{"compound": "Ag1 S1 Sr1 Te2 Y1", "space_group": "Cmcm", "method": "PET-MAD-S 1.6 (machine-learned potential)", "min. optical phonon freq. at Γ (imag. as negative) [cm⁻¹]": 50.24}
{"compound": "Ni1 S6 Ta2", "space_group": "C2/m", "method": "rVV10", "min. optical phonon freq. at Γ (imag. as negative) [cm⁻¹]": 61.07}
{"compound": "Br6 Cu2 Mo1", "space_group": "R-3", "method": "rVV10", "min. optical phonon freq. at Γ (imag. as negative) [cm⁻¹]": 43.19}
{"compound": "ZrRhAs", "space_group": "P-62m", "method": "GGA-PBEsol", "min. optical phonon freq. at Γ (imag. as negative) [cm⁻¹]": 83.06}